DFT results

## α-cristobalite SiO2(101) with 4.9 single silanols per nm², band of the O-H stretch of OH bonded to Ta (one mode per cell) at the reacting site after the step Ta-O-H* + HfCl4 → Ta-O-HfCl3* + HCl (earlier: TaCl5 binds at O-H and loses Cl as HCl, then H2O replaces the grafted group's Cl with OH, releasing HCl (four times)), 1.6 nm² cell
DFT (PBEsol) results
remark: such values missed their lab check in r2SCAN+rVV10; the product may have lower forms
harm. freq.: 3734 1/cm